## La2Si3N4O3 (P-421m), (100) surface, 11.7 Å film
r²SCAN results
ionization potential: 4.2 eV

## rock-salt TiN (Fm-3m)
rev-vdW-DF2 results
density of states within about 0.2 eV of the Fermi level: 0.427 states/eV per atom
mean Fermi velocity: 6.974 10⁵ m/s